Sn$_2$Sb$_2$Te$_3$Se$_2$ (Cm, #8)
functional: PBEsol+D3(BJ)
remark: doubtful: the cell and its end members may not have kept one structure
energy of mixing from Sn2Sb2Se5 and Sn2Sb2Te5 in the Cm structure: 21.16 meV/atom

Sn$_2$Sb$_2$Te$_2$Se$_3$ (Cm, #8)
functional: MACE-MPA-0 (machine-learned potential)
remark: doubtful: the cell and its end members may not have kept one structure
energy of mixing from Sn2Sb2Se5 and Sn2Sb2Te5 in the Cm structure: 16.83 meV/atom